Calculated properties

Calculations on wurtzite Al0.83Sc0.17N with Gd on 8.33% of the cation sites (stress-free, one quasi-random Al36Sc8Gd4N48 cell, single domain) with PBEsol (remark: the same calculation in r2SCAN+rVV10 missed its lab check) yield a piezoelectric modulus d33 of 16.3 pm/V, a piezoelectric modulus d31 of -6.3 pm/V, a piezoelectric modulus d15 of -3.7 pm/V and a d33,f of a substrate-clamped film along the c axis of 9.56 pm/V.